According to r2SCAN, MgIrGe [Pnma] has an absorptive part ε2 of the interband dielectric function averaged from 800 to 2500 nm of 18. According to r2SCAN, Y2Ni6B [R-3m] has an absorptive part ε2 of the interband dielectric function averaged from 800 to 2500 nm of 37. According to r2SCAN, ScAuGa [Pnma] has an absorptive part ε2 of the interband dielectric function averaged from 800 to 2500 nm of 26. According to r2SCAN, HfTaAs [Pnma] has an absorptive part ε2 of the interband dielectric function averaged from 800 to 2500 nm of 35.